Simulation summary

The (100) surface of Y6CSe3S2 [C2/m] (9.5 Å film) was studied in r2SCAN, where its mean distance to the nearest neighbour equals 2.624 Å, its distance between the film's outermost nuclei equals 9.065 Å and its shortest distance between two atoms equals 2.408 Å. Pt$_5$NiGeSi$_2$ [Cm, No. 8] was studied in MS-PBEl, where its density of states within about 0.4 eV of the Fermi level equals 0.270 states/eV per atom. Within HSE06, the BaCu$_2$Si (010) surface [Pmmn, No. 59] (thickness t = 13.1 Å) is found to have a density of states within about 0.2 eV of the Fermi level of 0.246 states/eV per atom. The (100) surface of Ta2NbGe2 [P4/mbm] (10.2 Å film) was studied in r2SCAN, where its density of states within about 0.2 eV of the Fermi level equals 0.551 states/eV per atom. A neutral $\mathrm{V_{Si}}$ center (4-fold site) in Ba$_2$ZnGa$_4$Si$_3$ [P-4m2, No. 115] (relative to the pure elements, supercell of 30 atoms) was studied in PET-OMAD-S (machine-learned potential), where its formation energy equals 0.08 eV. A $\mathrm{Si_{C}}$ center (next to 6 Nb) in TaNb$_2$MoC$_2$ [P3m1, No. 156] (1-in-8 replacement) was studied in optPBE-vdW, where its density of states within about 0.4 eV of the Fermi level equals 0.438 states/eV per atom. Hf$_5$Pd$_3$ [P4/mmm, No. 123] was studied in r2SCAN, where its volume equals 19.1 Å³ per atom. Within r²SCAN0, a $\mathrm{Pb_{Bi}}$ center (site 2 of 2) in ScBi$_2$InO$_6$ [R3, No. 146] (1-in-8 replacement) is found to have a computed widest gap near the Fermi level of 2.651 eV, a computed gap between filled and empty levels of 2.110 eV, a net spin moment of the cell of 1 μB and a largest spin moment on one atom of 0.208 μB. Within PBEsol, La$_3$CrAl$_3$Ge$_2$ [P-62m, No. 189] is found to have an elastic constant C13 of 56.92 GPa, an elastic constant C33 of 154.9 GPa, an elastic constant C44 of 80.04 GPa, a largest spin moment on one atom of 2.756 μB, a Poisson's ratio (Hill average) of 0.213 and a longitudinal speed of sound in a polycrystal of 5.004 km/s. Nb$_2$Te [C2/m, No. 12] was studied in HSEsol, where its density of states within about 0.4 eV of the Fermi level equals 0.444 states/eV per atom. A neutral $\mathrm{V_{Zn}}$ center in Pd$_8$Zn$_2$P [P4/mmm, No. 123] (relative to the pure elements, supercell of 44 atoms) was studied in r²SCAN+D3(BJ)-ATM, where its formation energy equals 2.78 eV. A neutral $\mathrm{V_{Ag}}$ center in a sheet of Ag$_2$HfCl$_6$ (supercell size: 36 atoms) was studied in HSE06, where its electron affinity equals 7.76 eV. Within PBEsol+DMFT, the YPd$_2$Si (10-10) surface [P6$_3$/mmc, No. 194] (thickness t = 11.0 Å) is found to have a largest lasting moment of a d shell in the paramagnet of 0.018 μB, a largest instantaneous moment of a d shell of 0.764 μB and a mass enhancement of the quasiparticles of 1.011. A $\mathrm{Zn_{Sn}}$ center (next to 2 Ag and 5 Au) in Au$_7$AgIn$_6$Sn$_2$ [Pmm2, No. 25] (1-in-4 replacement) was studied in HSE06, where its density of states within about 0.4 eV of the Fermi level equals 0.280 states/eV per atom. A neutral $\mathrm{Al_{Cu}}$ center in Pt$_3$AgCu$_2$Al$_2$ [Pmmm, No. 47] (supercell size: 32 atoms) was studied in r2SCAN, where its density of states within about 0.4 eV of the Fermi level equals 0.265 states/eV per atom. Within PET-OMat-S (machine-learned potential), the (100) surface of BaMgIn3 [I-4m2] (9.5 Å film) is found to have a surface energy of 0.55 J/m². Within vdW-DF-C09, CrRuFeGe [R3m, No. 160] is found to have a largest spin moment on one atom of 2.139 μB. Within r²SCAN+rVV10, a $\mathrm{O_{N}}$ center in Ca$_2$NiN$_2$ [I4/mmm, No. 139] (1-in-12 replacement) is found to have a net spin moment of the cell of 1 μB and a largest spin moment on one atom of 1.120 μB. Within SCAN+rVV10, a $\mathrm{Pb_{Sb}}$ center in CaPt$_7$Sb$_2$P$_2$ [I4/mmm, No. 139] (1-in-4 replacement) (remark: doubtful: it includes the strain energy of another functional's geometry) is found to have a substitution energy of 0.55 eV. Ca substituting for Zr in c-Zr3N4 [I-43d] (1 in 12) was studied in r2SCAN (remark: doubtful), where its substitution energy equals 4.18 eV. Within PBEsol, IrIn$_2$O$_6$ [P4$_2$/mnm, No. 136] (remark: doubtful) is found to have a lowest optical phonon at the zone centre (negative if imaginary) of 54.96 cm⁻¹. A neutral O vacancy (site 3 of 4) in KLuW2O8 [C2/c] (48-atom cell, from the pure elements) was studied in r2SCAN, where its formation energy equals 5.69 eV. Within TASK, the CrIr (110) surface [P4/mmm, No. 123] (thickness t = 13.1 Å) (remark: doubtful: the run may have ended in a false, metastable or unconverged electronic or spin state) is found to have a spin polarisation near the Fermi level of 51.65 % and a largest spin moment on one atom of 3.714 μB. Hf$_2$CoGe$_2$ [P4/mbm, No. 127] was studied in MACE-MPA-0 (machine-learned potential), where its elastic constant C44 equals 120.5 GPa and its Poisson's ratio (Hill average) equals 0.322.